First-principles data

compound & space group & method & compression modulus [GPa] \\
\hline
Ni$_5$Co & Cmmm, no. 65 & SevenNet-0 (machine-learned potential) & 221 \\